Computed values

compound & symmetry & case & method & remark & isotropic ⁶⁷Zn hyperfine coupling a [MHz] & axial ⁶⁷Zn hyperfine coupling b (A∥ = a + 2b) [MHz] \\
\hline
wurtzite zinc(II) oxide & P6$_{3}$mc, #186 & Cu$_{\mathrm{Zn}}$ defect, charge 0, spin 1/2, about Cs symmetry, nucleus: Zn with 4 O at 1.97 to 1.98 Å, 3.22 Å from the atom with the most spin, mean of 2 alike & PBEsol on HSE06 geometries & not a gapped ground state in this method; its structure isn't quite that of the measured centre; the isotropic part lacks core polarization & -0.23 & 0.90 \\